## bare CoSi2(111), ending in a Si-Co-Si trilayer, ordered monolayer of the amine C8H19N (R-NH2 → RNH2*, R = octyl), 5.47 × 10¹⁴ molecules/cm², 2 per cell
rev-vdW-DF2 results
remark: this kind of calculation missed its lab check; such changes were mostly too negative; not every molecule is bonded to the surface
work-function modification Δϕ due to the coating: -2.66 eV

## bare θ-TaN(0001), ending in Ta, ordered monolayer of the carboxylic acid C9H18O2 (R-COOH → RCOO* + ½ H2, R = octyl), 5.38 molecules per nm², 2 per cell
rev-vdW-DF2 results
remark: this kind of calculation missed its lab check; such changes were mostly too negative; a carboxylate has bent over, and binds through its carbon too
work-function modification Δϕ due to the coating: -1.70 eV

## uncoated AlN(10$\bar{1}$0) substrate, ordered monolayer of the carboxylic acid C9H18O2 (R-COOH → RCOO* + H*, R = octyl, H* on a surface anion), 3.24 × 10¹⁴ molecules/cm², 1 per cell
optB88-vdW on rev-vdW-DF2 geometries results
remark: this kind of calculation missed its lab check; such changes were mostly too negative
work function shift relative to the uncoated surface, from the vacuum potential step in the absence of band bending: -1.55 eV

## uncoated GaN(10$\bar{1}$0) substrate, ordered monolayer of the amine C10H6F17N (R-NH2 → RNH2*, R = 1H,1H,2H,2H-perfluorodecyl), 3.04 × 10¹⁴ molecules/cm², 1 per cell
rev-vdW-DF2 results
remark: this kind of calculation missed its lab check; such changes were mostly too negative; protons moved, so the layer isn't quite the equation's product
work function shift relative to the uncoated surface, from the vacuum potential step in the absence of band bending: 0.13 eV

## bare Co(0001) substrate, ordered monolayer of the carboxylic acid C7H5F9O2 (R-COOH → RCOO* + ½ H2, R = 1H,1H,2H,2H-perfluorohexyl), 2.72 × 10¹⁴ molecules/cm², 1 per cell
optB88-vdW on rev-vdW-DF2 geometries results
remark: this kind of calculation missed its lab check; such changes were mostly too negative; noisy by about 0.05 eV
work-function modification Δϕ due to the coating: -0.57 eV

## bare TiN(100), ordered monolayer of the alcohol C18H38O (R-OH → RO* + ½ H2, R = octadecyl), 4.48 molecules per nm², 2 per cell
rev-vdW-DF2 results
remark: this kind of calculation missed its lab check; such changes were mostly too negative
work-function modification Δϕ due to the coating: 0.07 eV

## bare Re(0001) substrate, ordered monolayer of the thiol C18H38S (R-SH → RS* + ½ H2, R = octadecyl), 4.36 × 10¹⁴ molecules/cm², 2 per cell
rev-vdW-DF2 results
remark: this kind of calculation missed its lab check; such changes were mostly too negative
work-function modification Δϕ due to the coating: -1.83 eV

## hydroxylated wurtzite ZnO(0001), with 5.6 bridging OH per nm², ordered monolayer of the silanetriol C10H7F17O3Si (O-H* + R-Si(OH)3 → O-Si(OH)2R* + H2O, R = 1H,1H,2H,2H-perfluorodecyl), 2.22 molecules per nm², 2 per cell
BEEF-vdW on rev-vdW-DF2 geometries results
remark: this kind of calculation missed its lab check; the polar slab has an unscreened field; such changes were mostly too negative; the silanes aren't cross-linked; protons moved, so the layer isn't quite the equation's product; includes a rearrangement of the surface
work function shift relative to the uncoated surface, from the vacuum potential step in the absence of band bending: 2.51 eV

## bare monoclinic ZrO2(001), ordered monolayer of the thiol C18H38S (R-SH → RS* + H*, R = octadecyl, H* on a surface anion), 3.73 molecules per nm², 1 per cell
optB88-vdW on rev-vdW-DF2 geometries results
remark: this kind of calculation missed its lab check; such changes were mostly too negative; the surface may rebuild to a lower form
work function shift relative to the uncoated surface, from the vacuum potential step in the absence of band bending: -1.08 eV

## bare Rh(111), ordered monolayer of the thiol C12H10S (R-SH → RS* + ½ H2, R = biphenyl-4-yl), 4.02 molecules per nm², 2 per cell
BEEF-vdW on rev-vdW-DF2 geometries results
remark: this kind of calculation missed its lab check; such changes were mostly too negative
work-function modification Δϕ due to the coating: -1.61 eV

## bare rutile SnO2(110), ordered monolayer of the phosphonic acid C12H11O3P (R-PO(OH)2 → RPO3H* + H*, R = biphenyl-4-yl, H* on a surface anion), 4.66 molecules per nm², 2 per cell
r²SCAN+rVV10 on rev-vdW-DF2 geometries results
remark: this kind of calculation missed its lab check; sensitive to the slab's thickness; such changes were mostly too negative; not every molecule is bonded to the surface; protons moved, so the layer isn't quite the equation's product
work function shift relative to the uncoated surface, from the vacuum potential step in the absence of band bending: -2.64 eV

## clean β-Ga$_{2}$O$_{3}$(010) slab, ordered monolayer of the thiol C4H10S (R-SH → RS* + H*, R = butyl, H* on a surface anion), 2.91 × 10¹⁴ molecules/cm², 2 per cell
optB88-vdW on rev-vdW-DF2 geometries results
remark: this kind of calculation missed its lab check; such changes were mostly too negative
work function shift relative to the uncoated surface, from the vacuum potential step in the absence of band bending: -1.14 eV

## bare Au(111) substrate, ordered monolayer of the amine C6H7N (R-NH2 → RNH2*, R = phenyl), 3.92 × 10¹⁴ molecules/cm², 2 per cell
rev-vdW-DF2 results
remark: this kind of calculation missed its lab check; such changes were mostly too negative; without the herringbone reconstruction; not every molecule is bonded to the surface
work-function modification Δϕ due to the coating: -1.36 eV

## uncoated RuAl(110) substrate, ordered monolayer of the carboxylic acid C12H22O2 (R-COOH → RCOO* + ½ H2, R = undec-10-enyl), 3.99 × 10¹⁴ molecules/cm², 1 per cell
BEEF-vdW on rev-vdW-DF2 geometries results
remark: this kind of calculation missed its lab check; r2SCAN+rVV10's magnetism here may be an artefact; such changes were mostly too negative
work-function modification Δϕ due to the coating: -1.05 eV

## bare tetragonal SrTiO3(001), TiO2-ended, ordered monolayer of the amine C8H19N (R-NH2 → RNH2*, R = octyl), 3.3 × 10¹⁴ molecules/cm², 1 per cell
r²SCAN+rVV10 on rev-vdW-DF2 geometries results
remark: this kind of calculation missed its lab check; such changes were mostly too negative
work function shift relative to the uncoated surface, from the vacuum potential step in the absence of band bending: -2.14 eV

## bare Ir(111), ordered monolayer of the amine C4H11N (R-NH2 → RNH2*, R = butyl), 5.24 molecules per nm², 1 per cell
BEEF-vdW on rev-vdW-DF2 geometries results
remark: this kind of calculation missed its lab check; such changes were mostly too negative
work-function modification Δϕ due to the coating: -3.57 eV

## uncoated TiC(100) substrate, ordered monolayer of the thiol C4H10S (R-SH → RS* + ½ H2, R = butyl), 5.36 × 10¹⁴ molecules/cm², 1 per cell
BEEF-vdW on rev-vdW-DF2 geometries results
remark: this kind of calculation missed its lab check; such changes were mostly too negative
work-function modification Δϕ due to the coating: -2.00 eV

## bare Ti(0001) substrate, ordered monolayer of the amine C12H27N (R-NH2 → RNH2*, R = dodecyl), 4.49 × 10¹⁴ molecules/cm², 1 per cell
rev-vdW-DF2 results
remark: this kind of calculation missed its lab check; r2SCAN+rVV10's magnetism here may be an artefact; such changes were mostly too negative; without spin, though the layer may be magnetic
work-function modification Δϕ due to the coating: -2.66 eV

## bare W(110) substrate, ordered monolayer of the phosphonic acid C11H26NO3P (R-PO(OH)2 → RPO3H* + ½ H2, R = 11-aminoundecyl), 4.04 × 10¹⁴ molecules/cm², 2 per cell
r²SCAN+rVV10 on rev-vdW-DF2 geometries results
remark: this kind of calculation missed its lab check; such changes were mostly too negative
work-function modification Δϕ due to the coating: -3.92 eV

## uncoated MgO(100) substrate, ordered monolayer of the sulfonic acid C4H10O3S (R-SO3H → RSO3* + H*, R = butyl, H* on a surface anion), 3.79 × 10¹⁴ molecules/cm², 1 per cell
optB88-vdW on rev-vdW-DF2 geometries results
remark: this kind of calculation missed its lab check; such changes were mostly too negative
work function shift relative to the uncoated surface, from the vacuum potential step in the absence of band bending: 1.89 eV

## pristine (0001) surface of hexagonal La$_{2}$O$_{3}$, ordered monolayer of the thiol C18H38S (R-SH → RS* + H*, R = octadecyl, H* on a surface anion), 4.99 × 10¹⁴ molecules/cm², 2 per cell
r²SCAN+rVV10 on rev-vdW-DF2 geometries results
remark: this kind of calculation missed its lab check; such changes were mostly too negative; includes a rearrangement of the surface
work function shift relative to the uncoated surface, from the vacuum potential step in the absence of band bending: 0.02 eV

## pristine (110) surface of rutile TiO$_{2}$, ordered monolayer of the carboxylic acid C13H23F3O2 (R-COOH → RCOO* + H*, R = 12,12,12-trifluorododecyl, H* on a surface anion), 3.92 × 10¹⁴ molecules/cm², 3 per cell
BEEF-vdW on rev-vdW-DF2 geometries results
remark: this kind of calculation missed its lab check; sensitive to the slab's thickness; such changes were mostly too negative; not every molecule is bonded to the surface; protons moved, so the layer isn't quite the equation's product
work function shift relative to the uncoated surface, from the vacuum potential step in the absence of band bending: -0.54 eV

## bare Ni(111), ordered monolayer of C6H6O (R-OH → RO* + ½ H2, R = phenyl), 3.85 molecules per nm², 2 per cell
optB88-vdW on rev-vdW-DF2 geometries results
remark: this kind of calculation missed its lab check; such changes were mostly too negative; noisy by about 0.05 eV; a ring has leant over, and binds through its carbons
work-function modification Δϕ due to the coating: -1.40 eV

## bare Pt(111) substrate, ordered monolayer of the alcohol C10H5F17O (R-OH → RO* + ½ H2, R = 1H,1H,2H,2H-perfluorodecyl), 2.5 × 10¹⁴ molecules/cm², 1 per cell
optB88-vdW on rev-vdW-DF2 geometries results
remark: this kind of calculation missed its lab check; such changes were mostly too negative; noisy by about 0.05 eV
work-function modification Δϕ due to the coating: 0.20 eV